orthorhombic KGa(SeO₃)₂ (Pnma, orthorhombic) by r2SCAN meta-GGA → average on-site harmonic force constant for potassium 34 N/m, average on-site harmonic force constant for gallium 246 N/m, average on-site harmonic force constant for selenium 566 N/m, average on-site harmonic force constant for oxygen 237 N/m
rhombohedral thallous oxide (Tl₂O) (R3̄m, rhombohedral) by r2SCAN+rVV10 → average on-site harmonic force constant for thallium 60 N/m, average on-site harmonic force constant for oxygen 49 N/m
rhombohedral Ca₃SF₃ (R3̄, rhombohedral) by r2SCAN meta-GGA → average on-site harmonic force constant for calcium 104 N/m, average on-site harmonic force constant for sulfur 109 N/m, average on-site harmonic force constant for fluorine 73 N/m
infinite-layer CaCuO₂ by r2SCAN meta-GGA → average on-site harmonic force constant for calcium 115 N/m, average on-site harmonic force constant for copper 240 N/m, average on-site harmonic force constant for oxygen 149 N/m